Calculated properties

* MnFe$_{7}$ (100) in Cmmm, d$_{slab}$ = 6.9 Å: MEAM (force field) E$_{surf}$ 2.38 J m-2
* Sr$_{3}$Ca$_{2}$Sb$_{3}$ in P6$_{3}$/mcm, Sc at the Ca position, substitution level 1/8: DFT-r2SCAN lattice parameter along the a axis 9.375 Å, unit cell dimension c 7.109 Å, average nearest-neighbor distance at the 14-coordinate dopant site 3.609 Å, relative change in mean atomic volume -1.567 %